ScAs₃S₆ (P2₁/m), Sb(As) (site 3 of 3), 1 out of 12 by r2SCAN+D3(BJ)-ATM -> substitution energy -0.5 eV
La₂Rh₃Ge (R3̄m), neutral V(Rh), 24-atom supercell by r2SCAN -> density of electronic states g(E) within roughly 0.4 eV on either side of the Fermi level 0.545 states/eV per atom
CdZn₃S₂Te₂ (P3m1), neutral V(S) (next to 3 Cd and 1 Zn), pure-element reservoirs, 32-atom supercell by PET-OMat-S (machine-learned potential) -> energy of formation 3.0 eV
Sr₂CaPt₄Ga₃ (P4̄m2), neutral V(Pt) (site 1 of 3), 30-atom supercell by r2SCAN-L -> density of electronic states g(E) within roughly 0.4 eV on either side of the Fermi level 0.484 states/eV per atom
In8P6AsSb (Amm2), neutral In vacancy (next to 1 As, 2 P and 1 Sb), 32-atom cell by PBEsol (remark: doubtful) -> total spin magnetic moment of the cell 0.162 μB, largest atomic spin magnetic moment 0.014 μB
La2Co4SiGeN2 (Amm2) by HSEsol (remark: doubtful) -> atomic volume 14 A^3/atom
AuNiBi2 (P-3m1), neutral Bi vacancy, 36-atom cell, from the pure elements by r2SCAN (remark: doubtful) -> energy of formation 1.4 eV
BaCuBi (P63/mmc), neutral Cu vacancy, 24-atom cell, from the pure elements by r2SCAN -> energy of formation -0.1 eV
gamma-pentaniobium trisilicide, Bi(Si), 16.7% Bi doping by HSE06 (remark: doubtful: the average over energy may be far from the value at the Fermi level itself, and can even change the other way) -> density of electronic states g(E) within roughly 0.4 eV on either side of the Fermi level 0.426 states/eV per atom
Y₂Ir₅P₂ (P4/mmm), neutral V(Ir) (12-fold site), 36-atom supercell by LDA -> density of electronic states g(E) within roughly 0.4 eV on either side of the Fermi level 0.389 states/eV per atom
NiPt, thin (001)-oriented layer, ~8 Å thick by HSE06 -> magnetic moment per atom 0.8 μB per atom
Ti₅NbAl₂C₄ (P3m1), neutral Al(Ti) (site 3 of 5), 48-atom supercell by HSE06 -> density of electronic states g(E) within roughly 0.4 eV on either side of the Fermi level 0.232 states/eV per atom
Hf₃Ti₂Se₁₀ (P3̄m1), neutral V(Se) (site 1 of 5), pure-element reservoirs, 45-atom supercell by r2SCAN+D3(BJ) -> energy of formation 4.0 eV
In3AsSSe2 (Pmn21), (100) surface, 4.1 Å film by BEEF-vdW -> VBM depth below vacuum 5.9 eV
TiPtPd₂ (P4/mmm) by r2SCAN -> unit-cell parameter a 3.873 Å, unit-cell parameter c 3.959 Å, density 12.75 g cm⁻³, ⟨d_NN⟩ 2.738 Å, average distance from Ti to its 12 nearest neighbors 2.759 Å
ScMnRh₂ (Fm3̄m) by PBEsol (remark: without LO-TO splitting) -> highest-frequency Γ mode without LO–TO splitting 246 cm^-1
Hf2ZrSnSe8 (P2/m), Cl substituting for Se (site 2 of 4), 1 in 16 by r2SCAN-L -> density of electronic states g(E) within roughly 0.4 eV on either side of the Fermi level 0.143 states/eV per atom
iron disilicide (Cmce), Cl(Fe) (site 2 of 2), 1 out of 16 by r2SCAN -> unit-cell parameter a 10.04 Å, length of lattice vector b 7.757 Å, unit-cell parameter c 7.802 Å, average of the 8 shortest interatomic distances from the doping site 2.665 Å, volume change per atom 3.572 %
MnTa₂F₁₂ (P1̄) by LDA (remark: doubtful: it includes the strain energy of another functional's geometry) -> formation energy -3.3 eV/atom
HfCo₄As₂ (P4₂/mnm) by r2SCAN (remark: doubtful; without LO-TO splitting) -> highest-frequency Γ mode without LO–TO splitting 321 cm^-1
Fe₇Si (I4/mmm), (100) face, t_film = 9.8 Å by HSE06 -> density of electronic states g(E) within roughly 0.2 eV on either side of the Fermi level 0.360 states/eV per atom, spin polarisation in the vicinity of the Fermi level -28.31 %, largest atomic spin magnetic moment 3.060 μB
Mo₃Co₃Al₂ (R32), (101̄0) face, t_film = 10.0 Å by r2SCAN+rVV10 -> density of electronic states g(E) within roughly 0.2 eV on either side of the Fermi level 0.920 states/eV per atom
Zn2GeO4 (R-3), Bi substituting for Ge, 1 in 6 by DD-PBE0 -> theoretical occupied-unoccupied gap 2.485 eV, total spin magnetic moment of the cell 1 μB, largest atomic spin magnetic moment 0.303 μB
Mg₄SbAsN (Cmcm) by r2SCAN+D4 (remark: doubtful: it includes the strain energy of another functional's geometry) -> mixing energy relative to Mg₄Sb₂N and Mg₄As₂N in the I4/mmm structure 19.60 meV per atom